First-principles data

diffusion of Cl toward the bulk at the Co/Si-terminated CoSi$_2$(110) surface (1.2 chlorine atoms nm⁻², surface to subsurface (depth ≤ 2.15 Å), most stable site in each region) was studied in r2SCAN+rVV10 + harmonic transition-state theory on rescaled rev-vdW-DF2 geometries and vibrations (remark: not checked against measurements; a lower route may have been missed; the saddle leads to a state with a displaced host atom), where its log10 of the rate constant in s⁻¹ (200 °C) equals -63.5, its log10 of the rate constant in s⁻¹ (300 °C) equals -50.2 and its log10 of the rate constant in s⁻¹ (400 °C) equals -40.9.

Within r2SCAN-D4//ωB97X-D3(BJ), the reactant complex of the gas-phase oxidative addition Rh(acac) + HF → RhH(acac)F (triplet; acac: acetylacetonate) (remark: not checked against measurements; a ground state's spin is unsure) is found to have an enthalpy at 298 K relative to the separated reactants of -51.2 kJ/mol.